Computed values

cleavage of the Si–Si bond in the Si cluster model SiH₂(SiH₃)-SiH₃ by aqueous F⁻, 1 further explicit water, etchant at 1 mol/L, associative path by LC-ωPBE-D3(BJ)/SMD//B3LYP-D4 (remark: this method missed its lab check; with so few waters the separated reactants lie too high, so the etchant seems too reactive) → Gibbs energy of the reactant complex relative to the separated reactants (25 °C) 25.0 kJ/mol, Gibbs energy of the first transition state relative to the separated reactants (Si-F forms, 25 °C) 33.0 kJ/mol, Gibbs energy of the first intermediate relative to the separated reactants (adduct, 25 °C) 23.1 kJ/mol, Gibbs energy of the second transition state relative to the separated reactants (Si-Si breaks, 25 °C) 77.4 kJ/mol, Gibbs energy of the second intermediate relative to the separated reactants (with the bond broken and a new group on the center, 25 °C) 74.4 kJ/mol, Gibbs energy of the third intermediate relative to the separated reactants (with the bond broken and a new group on the center, 25 °C) 77.4 kJ/mol